* SrAl2PbO6 (P4/mmm, #123): revPBE (remark: doubtful: the average over energy may be far from the value at the Fermi level itself, and can even change the other way) DOS near EF (about ±0.2 eV) 0.665 states/eV per atom
* Ti2PtSe2Te4 (P3m1): DFT-PBEsol DOS near EF (about ±0.2 eV) 0.502 states/eV per atom
* PbSi3C2Ge2 (Cmm2, #35), -3% strain along the [001] axis, no transverse cell relaxation: DFT (r2SCAN) DOS near EF (about ±0.2 eV) 0.244 states/eV per atom, energy difference ΔE with respect to the unstrained lattice 7.922 meV per atom, uniaxial normal stress (compression negative) -5.205 GPa
* WReS4, sheet, +2% uniaxial strain along a shortest lattice vector: DFT (r2SCAN) DOS near EF (about ±0.2 eV) 0.443 states/eV per atom, energy difference ΔE with respect to the unstrained lattice 0.559 meV per atom, uniaxial stress (tension positive) 0.994 N/m
* Ta2NbN3 (P-6, #174), -1.2% biaxial strain parallel to (0001): DFT-PBE (remark: doubtful) DOS near EF (about ±0.2 eV) 0.106 states/eV per atom
* TiTaNb2N4 (R-3m, #166): AM05 DOS near EF (about ±0.2 eV) 0.418 states/eV per atom
* SrAg2Zn2 (I4/mmm): DFT (LDA) DOS near EF (about ±0.2 eV) 0.450 states/eV per atom
* ScHfSi (P63/mmc): DFT-PBE DOS near EF (about ±0.2 eV) 1.027 states/eV per atom
* Ti5TaC4 (P3m1, #156): DFT-PBE DOS near EF (about ±0.2 eV) 0.525 states/eV per atom, electron spin polarization in an energy window around EF 17.38 %, maximum site-projected spin moment 0.199 μB
* ε-TiH2 (I4/mmm), +1.6% biaxial strain in the (001) plane, other dimensions held: DFT (LDA) DOS near EF (about ±0.2 eV) 0.377 states/eV per atom, average Fermi velocity 2.543 10⁵ m/s
* MoVS4, two-dimensional crystal, uniaxially strained in-plane by +2%, normal to a shortest lattice vector, remaining dimensions unchanged: DFT (r2SCAN) DOS near EF (about ±0.2 eV) 0.445 states/eV per atom, energy difference ΔE with respect to the unstrained lattice 4.091 meV per atom, uniaxial stress (tension positive) 2.294 N/m
* ZrTiN2 (P4/mmm, #123), -1.5% [001] uniaxial strain: DFT-PBEsol DOS near EF (about ±0.2 eV) 0.414 states/eV per atom, average Fermi velocity 7.386 10⁵ m/s
* hexagonal Pd2Ge (P-62m, #189): DFT-PBE DOS near EF (about ±0.2 eV) 0.233 states/eV per atom
* MoSn (P6_3mc, #186): WC (remark: doubtful) DOS near EF (about ±0.2 eV) 0.438 states/eV per atom
* Cu3Zn2 (R-3m), on the lattice of Ag3Zn2: DFT-PBE (remark: doubtful) DOS near EF (about ±0.2 eV) 0.346 states/eV per atom
* Sn2GeC (P-4m2): DFT-PBE DOS near EF (about ±0.2 eV) 0.195 states/eV per atom, average Fermi velocity 3.637 10⁵ m/s